DFT results

ThOSe [P4/nmm], F on Se's site, in the growth that favours it most | r2SCAN with HSE06 band edges | formation energy with the Fermi level at midgap: -0.60 eV
RhF3 [R-3c], interstitial Li, in the growth that favours it most | r2SCAN with HSE06 band edges (remark: further charges may be stable) | formation energy with the Fermi level at midgap: 0.70 eV
Y(SeO₃)F [P2₁/m], Cr_Y, in the growth that favours it most | r2SCAN with HSE06 band edges | formation energy with the Fermi level at midgap: 1.30 eV
PZT 75/25 [P1], Hᵢ, in the growth that favours it most | r2SCAN with HSE06 band edges | formation energy with the Fermi level at midgap: 0.65 eV